Q: What does PBEsol on r²SCAN geometries give for a single interstitial Co atom in a-GeSe (averaged over the lowest-energy site in each cell) (remark: not checked against measurements; a learned potential made the glass; charge or spin leaves the guest in some cells; an electronic state is unsure)?
A: The transition level ε(1−/0) measured from the VBM is 0.62 eV.

Q: What does HSE06 ΔSCF on r²SCAN+rVV10 geometries give for a surface O atom (bonded to H and 2 Al; donating an H bond to O; 2.5 Å below the adsorbate-free surface's top heavy atom) beside intact adsorbed W(CO)6 on OH-terminated amorphous Al2O3 (7.2 OH nm⁻²) (coverage 0.90 × 10¹⁴ cm⁻²) (remark: its lab check passed, but had no case like this; one small patch, and a learned potential made the glass; the surface is metastable, as it has a lower form; a bond of the surface opens)?
A: The O 1s core ionization energy (relative to the vacuum level of the surface with no adsorbate, calibrated using one experimental peak) is 537.71 eV and the ΔEB(O 1s) relative to the substrate line is 1.72 eV.

Task: estimate the transition-state theory on PBEsol with r²SCAN+rVV10's prefactor result for a single Pb adatom on monolayer WS2 (remark: the same calculation in r2SCAN+rVV10 missed its lab check on barriers).
Answer: rate constant k_hop(25 °C) per path, easiest direction 2.3e+08 s⁻¹, rate constant k_hop(100 °C) per path, easiest direction 1.1e+09 s⁻¹, rate constant k_hop(250 °C) per path, easiest direction 6.4e+09 s⁻¹ and rate constant k_hop(400 °C) per path, easiest direction 1.7e+10 s⁻¹

Task: estimate the hybrid DFT (HSE06) result for Nb on Zr's site next to Sr on Zr's site in monoclinic ZrO2 (space group P21/c) (charge 0, spin 1/2, about C1 symmetry, nucleus: Nb with 7 O at 1.83 to 2.30 Å, part of the defect, 3.92 Å from the atom with the most spin) (remark: this charge is never the stable one).
Answer: Voronoi spin population of the atom 0.000 electrons

Q: What does r²SCAN+rVV10 give for the removal of one surface atom as GeCl2(g) on Ge(111):Cl (one Cl atop each top-layer Ge atom) at an added Cl coverage of 9.6 per nm² (1.25 nm² surface cell) (remark: not checked against measurements; a rebuilt layer, which a real surface needn't reach; an upper bound)?
A: The removal energy of the most easily removed site found, with surface species providing any ligands is 2.01 eV.

Task: estimate the hybrid DFT (HSE06) result for the Si-Si + Cl complex at a regular bond near the Si4O5N2/Si(001) interface (located in Si, interface 1 at a distance of 1.0 Å) (remark: one site in one model; not checked against measurements).
Answer: dissociation energy to release a free Cl atom with the Fermi level at the VBM of Si (positive if bound) 2.40 eV and Eb vs. free Cl atom (EF at Si midgap, positive if bound) 1.84 eV

Q: What does DFT (r2SCAN) give for WSi2 (C11b), (114)[1-10] symmetric tilt GB, Al on Si site (solute swapped for a Si atom 3.0 Å from the plane of the boundary, one per 0.82 nm² of boundary area) (remark: not checked against measurements)?
A: The E_seg vs. substitutional solute in bulk WSi2 (E_seg < 0: segregation favored) is 0.15 eV.

Task: estimate the r²SCAN+rVV10 result for Pca2₁ HfO2 with 12.5% La on cation sites and 6.25% F on anion sites (σ = 0, Hf28La4O60F4 SQS (one configuration), monodomain, direction 1 = longest axis, direction 3 = +P defined from the fluorite structure) (remark: not checked against measurements).
Answer: elastic constant C11 344 GPa, elastic constant C22 356 GPa, elastic constant C33 367 GPa, elastic constant C23 138 GPa, elastic constant C13 120 GPa and elastic constant C12 139 GPa

Q: What does PBEsol ΔSCF on r²SCAN+rVV10 geometries give for a C atom (in C4H12NSi; bonded to 3 H and C; one of 3 alike) of the adsorbed product of the step SiH2(NHtBu)2 → SiH2(NHtBu)* + NHtBu* on clean TiN(100) surface (coverage 0.86 × 10¹⁴ cm⁻²) (remark: not checked against measurements; the program warned about the relaxation's electronic state; the product may have lower forms; the hole is probably overscreened in this small cell)?
A: The core-level C 1s binding-energy shift (relative to C bonded to 3 H and C in gaseous SiH2(NHtBu)2, after adding the adsorbate-free surface's work function) is -1.14 eV.

Q: What does DFT (r2SCAN) give for an O atom (bonded to 3 In and 1 Zn; 2.84 Å from the defect) at interstitial H (charge +1; as a hydroxyl; nearest metals In at 2.6 Å, In at 2.7 Å, In at 2.7 Å, Zn at 2.8 Å and In at 2.9 Å) in non-crystalline In-Zn oxide of metal composition In:Zn = 2:1 (remark: not checked against measurements; a learned potential made the glass; includes a lasting rearrangement of the glass; without the cell's charged background, about 0.2 eV higher per unit of positive charge; with the core hole its sign may differ)?
A: The ΔEB(O 1s, initial state) with respect to the pristine-film O average is -0.27 eV and the initial-state chemical shift of the O 1s XPS binding energy from the same atom's defect-free value is -0.02 eV.

Q: What does LAK on r²SCAN geometries give for a Ga atom (bonded to 5 O; 3.55 Å from the defect) at an O vacancy with one H 2.3 Å away (charge +1; as H on metal; the missing O was bonded to 1 In, 1 Ga and 2 Zn; the metals nearest to the vacant site are Ga at 2.0 Å, Zn at 2.2 Å, Zn at 2.4 Å, In at 3.0 Å and Ga at 3.1 Å) in amorphous form of InGaZnO4 (remark: such values missed their lab check; a learned potential made the glass)?
A: The gallium-71 quadrupolar coupling C_Q is -25.8 MHz.

Q: What does rev-vdW-DF2 give for an AbA–BcB–CaC–BcB–CaC–AbA-stacked 6-layer WSe2 slab (stacking notation starts at the bottom, capitals mark anions) (remark: not checked against measurements; sensitive to the choice of valence shells)?
A: The interlayer binding energy Eb per interface is 22.49 meV Å⁻².

Task: estimate the RPBE//r²SCAN+rVV10 result for the etch step (*N)(*O)2Si(NH2) + HF(g) + H2O(g) → (*N)(*O)SiF(NH2) + *OH + H2O(g) (HF breaking the Si-O back bond, with H2O as the proton's relay) on amorphous Si2N2O with 1.7 NH2, 3.4 OH and 3.4 NH per nm² (at the Si that starts bonded to O at 1.63, O at 1.64, N at 1.71 and N at 1.72 Å, whose 1.63 Å bond breaks, 1.18 nm² cell) (remark: not checked against measurements; one patch of a glass that a learned potential made; one site of one small amorphous model; the surface is metastable, as it has a lower form).
Answer: pre-reaction coadsorption energy of the two molecules (negative values indicate binding) -0.81 eV and E(separated products) − E(separated reactants) at the best site found -0.09 eV

Task: estimate the DFT (r2SCAN) result for an O atom (bonded to 4 Zn; 2.72 Å from the defect) at an O vacancy (charge +2; the missing O was bonded to 4 Zn; nearest metals Zn at 1.7 Å, Zn at 2.4 Å, Zn at 2.7 Å, Zn at 2.9 Å and In at 3.1 Å) in amorphous In-Zn oxide (In:Zn = 1:5) (remark: such values missed their lab check; a learned potential made the glass; includes a lasting rearrangement of the glass).
Answer: C_Q (e²qQ/h) of ¹⁷O -2.44 MHz and quadrupole asymmetry parameter η 0.38

Q: What does r²SCAN+rVV10 give for a C atom (bonded to 3 H and N; one of 2 alike) of intact adsorbed HNMe2 on amorphous Si3N4 terminated with 4.3 F and 4.3 NH per nm² (coverage 0.86 × 10¹⁴ cm⁻²) (remark: one small patch, and a learned potential made the glass; the surface is metastable, as it has a lower form)?
A: The d_C-H is 1.09 Å, the d_C-N is 1.48 Å and the z coordinate relative to the highest non-hydrogen atom of the slab without adsorbate is 1.3 Å.

Task: estimate the HSE06 on r²SCAN+rVV10 geometries result for Mg-Zr co-doped wurtzite GaN with 8.33% Mg and 8.33% Zr on the cation sites ((0001) film, εxx = εyy = +2%, single SQS cell (Ga40Mg4Zr4N48), lowest unconstrained switching pathway found, 48 f.u. switched) (remark: not checked against measurements).
Answer: polarisation switching barrier 87.0 meV per formula unit